Calculated properties

According to r2SCAN+rVV10 with HSE06 band edges, interstitial Ta in Mg3CdTe4 (P-43m) (an ordered alloy) (remark: a lower state may be missing; spin-orbit coupling matters here, and is left out; less sure for a partly filled d or f shell; a charge may not be stable; the host's gap may be too narrow) has a (+/0) defect level above the top of the valence band of 2.48 eV, a donor ionization energy (+/0) of 0.27 eV, an acceptor ionization energy (0/-) of 2.57 eV and a (0/-) defect level below the bottom of the conduction band of 0.18 eV.

According to r2SCAN with HSE06 band edges, Fe on Al's site in InAl3As4 (P-43m) (an ordered alloy, in the growth that favours it most, with chemical potentials relative to the elements of -0.04 eV for Fe and -1.07 eV for Al) (remark: not checked against measurements) has a charge-state 0 formation energy (EF at the VB maximum) of 0.93 eV, a charge-state -1 formation energy (EF at the VB maximum) of 1.99 eV, a charge-state -2 formation energy (EF at the VB maximum) of 4.21 eV and a formation energy with the Fermi level at midgap of 0.92 eV.

At the rev-vdW-DF2 level, near-surface diffusion of B away from the bulk in Si/Ti-terminated TiSi(210) (axes b < c < a, 1.0 B atoms/nm², from its most stable site up to 2.15 Å deep to that on the surface) (remark: not checked against measurements; run without spin, though it may be magnetic; a host atom moved far off its site; the saddle leads to a state with a displaced host atom) shows an effective barrier for the overall process, ZPE not included of 2.13 eV, a ZPE-corrected barrier minus uncorrected barrier of -0.02 eV and a rate prefactor ν at 300 °C of 7.3e+12 s⁻¹.

At the r2SCAN+rVV10 level, a shorted capacitor of tetragonal (P4mm) PbZr0.5Ti0.5O3 (001) between Pt(001) electrodes (16 cation planes thick, ending in (Zr,Ti)O2 below and PbO above, ordered alloy, fcc Pt strained to fit the film, abrupt single-domain model, polarized away from the top interface) (remark: not checked against measurements) shows a Pz(film center)/Pz(bulk) of 91 %.

According to PBEsol ΔSCF on r2SCAN+rVV10 geometries, an O atom (bonded to C and Si; one of 3 alike) of intact adsorbed Si(OEt)4 on bare (111)-oriented copper surface (surface coverage 0.67 nm⁻²) (remark: its lab check passed, but had no case like this) has a BE(O 1s) relative to the Fermi edge with single-line experimental calibration of 532.66 eV.

According to ωB97X-D3(BJ), the gas-phase protolysis Mo(NH2)F5 + NH3 → Mo(NH2)2F4 + HF has an entropy of the singlet transition state relative to the separated reactants at 298 K and 1 bar of -166.6 J/(mol K) and a ΔZPE‡ (singlet, relative to separated reactants) of 6.2 kJ/mol.

At the r2SCAN on HSE06 geometries level, the V(Si)-Bi(Si) associate in diamond cubic Si (Fd3̄m) (charge 0, spin 1/2, about Cs symmetry, nucleus: Si with 3 Si at 2.34 to 2.35 Å and 1 Bi at 2.71 Å, 4.57 Å from the atom with the most spin) (remark: the ground state is unsure; may be spin-contaminated; rough, as it's sensitive to the k-mesh; the isotropic part lacks core polarization) shows an isotropic HFCC of ²⁹Si of 41.0 MHz and an axial spin-dipolar term b of the ²⁹Si A-tensor (A∥ = a_iso + 2b) of 10.0 MHz.

According to rev-vdW-DF2, an ordered monolayer of the thiol C10H5F17S (R-SH → RS* + H*, R = 1H,1H,2H,2H-perfluorodecyl, H* on a surface anion) on unmodified AlN (101̄0) surface (areal density 2.59 nm⁻², 2-molecule supercell) (remark: not checked against measurements; a packing with broken molecules is lower, so the layer may not last) has a ΔE_rxn per molecule (vs uncoated surface + gas, negative if favourable) of -3.64 eV and an area-normalised energy of reaction between the uncoated substrate and the vapour (negative when exothermic) of -9.4 eV/nm².

According to RPBE//rev-vdW-DF2, HCHO adsorbed on an Ir(111) slab already carrying 2.5 Me-amd per nm² (1.61 nm² cell, Me-amd: N,N'-dimethylacetamidinate) (remark: the same calculation in rev-vdW-DF2 missed its lab check on clean surfaces) has a surface binding energy of the adsorbate, Eb (negative if bound) of -0.27 eV.

At the r²SCAN level, the Hᵢ-Be(Ga) associate in CuAu-I ordered As₂GaIn (P4̄m2) (In and Ga in alternate (001) planes (the real alloy is mostly random), charge 0, Cs symmetry, atom: the defect's Be, with 1 H and 3 As as neighbours) (remark: the cell may be too small) shows an on-site force constant along the stiffest axis (all other atoms fixed) of 8.43 eV/Å², a middle eigenvalue of the on-site force-constant matrix with all other atoms held fixed of 7.82 eV/Å² and a minimum principal value of the onsite force-constant tensor Φii (all other atoms clamped) of 2.39 eV/Å².

According to r2SCAN+rVV10, vacancy-compensated Ca-doped Hf₀.₇₅Zr₀.₂₅O₂ (monoclinic, P21/c) with 3.12% Ca on cation sites and 1.56% vacancies on O sites (zero stress, one Hf₂₃Zr₈CaO₆₃ special quasirandom structure (SQS)) has a CN_eff(O) of 3.4 and an average bond length of O of 2.131 angstrom.

According to HSE, Si on Hf's site near the interface of monoclinic HfO2(001) on amorphous SiO2 (interface 1, 3.9 Å deep in monoclinic HfO₂, 7 bonds to O) (remark: one site in one model) has a total spin magnetic moment (q = 0) of 0.00 μB, a closest-neighbor bond length of the Si atom, to O, charge state 0 of 1.608 angstrom and an atomic charge of Si in the intrinsic atomic orbital basis, charge state 0 of 1.71 e.

According to LAK with a full core hole on r2SCAN geometries, an O atom (neighbours In at 2.13 Å (which has 6 O), In at 2.14 Å (5 O), In at 2.19 Å (6 O), In at 2.20 Å (7 O)) in amorphous oxide of In and Ga in the atomic ratio 3:1 (melt-quench model no. 7, without defects, 1 eV smearing, energy calibration from the experimental ZnO peak position) (remark: not checked against measurements; a learned potential made the glass) has an O K-edge XAS peak cross-section (1st of 3 peaks) of 1.17 Mb, a cross section at the 2nd of 3 maxima in the O K-edge NEXAFS of 0.73 Mb and an O K-edge absorption cross section at the 3rd of 3 peaks of 0.60 Mb.

According to LDA on r2SCAN+rVV10 geometries, a slab model of the orthorhombic Pca21 Hf₀.₅Zr₀.₅O₂ (111) surface (free-standing, 6 cation layers) (polar axis c, Hf and Zr in alternate planes, with 1 × (OH⁻ added on the positive face and H⁺ added on the negative face), doped with 2 Y for Hf and 1 O vacancy per 45 Å² cell, dopants in the outermost cation layer at the polarization's negative face) (remark: not checked against measurements; includes a lasting rearrangement of the host) has a solution energy relative to bixbyite Y₂O₃ and monoclinic HfO₂ of -0.523 eV per Y.

At the rev-vdW-DF2//r2SCAN+rVV10 level, the reaction O-Zr(C5H5)(NMe2)2* + H2 → O-ZrH(C5H5)(NMe2)* + HNMe2 (co-reactant's ligand exchange; following O-H* + ZrCp(NMe2)3 → O-Zr(C5H5)(NMe2)2* + HNMe2; the grafted Zr is bonded to one O of the surface) on (101)-oriented alpha-cristobalite SiO₂ with a silanol number of 4.9 OH/nm2 (all single silanols) (simulation cell of area 1.63 nm²) (remark: r2SCAN+rVV10 missed its lab check on barriers; includes a rearrangement after desorption) shows an overall activation energy (maximum energy increase from any state to any later state, including desorption) of 1.03 eV.

According to PBEsol on r2SCAN geometries, interstitial Os (Osᵢ) diffusion in AlN₂Ti (I4₁/amd) (atomically ordered alloy) (remark: not checked against measurements) has a migration barrier Em (∥ [100]) of 1.88 eV, a migration barrier in all three dimensions of 1.93 eV and a highest saddle-point energy along the Os diffusion path relative to bulk Os of 12.28 eV.

According to one-shot HSE06 on r2SCAN+rVV10 orbitals and geometries, an unsupported 8-cation-layer ZrO₂ (101) slab cleaved from the tetragonal P42/nmc phase (Miller indices refer to a 3.6 × 3.6 × 5.2 Å cell, 4 O per 45 Å² cell on each surface replaced by 2 F each) (remark: not checked against measurements; it may have no barrier to the lower form; only metastable; the k-mesh can miss a band edge) has an electron affinity (EA) based on the bulk conduction band edge, on the side where the vacuum level is lower of 3.24 eV.

According to PW6B95-D3(BJ)//ωB97X-D3(BJ), the gas-phase reaction PtHF₅ + H₂ → PtH₂F₄ + HF (remark: the same calculation in ωB97M-V missed its lab check on transition metals' reaction enthalpies; a species has a lower, rearranged form; strong spin-orbit coupling is left out) has a heat of reaction ΔH at 298 K of -461.8 kJ/mol.

According to HSE, polar orthorhombic (Pca21) Hf0.5Zr0.5O2 with C on 3.12% of the anion sites and compensating vacancies on 3.12% of the O sites (stress-free, one quasi-random Hf16Zr16C2O60 cell, single domain, axis 1 the long one and 3 along the polarization as counted from fluorite) (remark: not checked against measurements) has a piezoelectric coefficient d33 of -0.4 pm/V, a piezoelectric coefficient d31 of -2.5 pm/V, a piezoelectric coefficient d32 of -1.6 pm/V, a piezoelectric coefficient d15 of -1.4 pm/V, a piezoelectric coefficient d24 of 9.4 pm/V and an effective d33,f of a film clamped by its substrate, along c of -1.60 pm/V.

According to PBEsol on HSE06 geometries, the Cr(La) defect in A-type La₂O₃ (charge -2, spin 5/2, about C1 symmetry, nucleus: Cr with 2 O at 2.03 Å, part of the defect and with the most spin) (remark: this charge is never the stable one; the ground state is unsure) has a Voronoi atomic spin population ρ of 4.286 electrons.

At the GGA-PBEsol level, a (001) SrTiO₃/CaTiO₃ perovskite SL (alternating 3 and 1 cation layers, stress-free, SG Pmc2₁ (No. 26), pseudocubic a ≤ b) (remark: not checked against measurements; omits the quantum motion that keeps real SrTiO3 non-polar) shows a mean Ti polar displacement ⟨ua⟩ of 0.037 angstrom, an average polar displacement of Ti along b of 0.037 angstrom and an average polar shift of Ti in the c direction of 0.000 angstrom.

According to r²SCAN, As on Se's site in zinc-blende ZnSe (F-43m) (net spin 1 μB at charge 0 and 0 μB at charge -1) (remark: such barriers missed their lab check, and real ones can be far lower) has a classical electron capture barrier at charge 0 from the configuration coordinate diagram of 1.04 eV.

At the r2SCAN with a full core hole level, an O atom (neighbours Ga at 1.85 Å (which has 4 O), Ga at 1.97 Å (5 O), In at 2.07 Å (4 O)) in amorphous oxide of In and Ga in the atomic ratio 1:5 (melt-quench model no. 7, without defects, 1 eV smearing, energy calibration from the experimental ZnO peak position) (remark: not checked against measurements; a learned potential made the glass) shows an O K-edge XAS peak cross-section (1st of 2 peaks) of 1.20 Mb and a cross section at the 2nd of 2 maxima in the O K-edge NEXAFS of 0.81 Mb.

According to harmonic transition-state theory on optB88-vdW//rev-vdW-DF2, the reaction Rh(EtCp)(cod)* → Rh(EtCp)* + cod* on Rh(111) precovered with 5.7 CO per nm² (1.57 nm² cell, cod: 1,5-cyclooctadiene) (remark: the same calculation in rev-vdW-DF2 missed its lab check on clean surfaces' barriers; the barrier may be too high, as the path starts above the reactants' lowest state; DFT didn't follow the whole path; may be too fast, as any rise to the separated fragments isn't counted) has a log10(kf/s⁻¹) at 200 °C of -5.6, a log10(kf/s⁻¹) at 300 °C of -2.4 and a log10(kf/s⁻¹) at 400 °C of -0.1.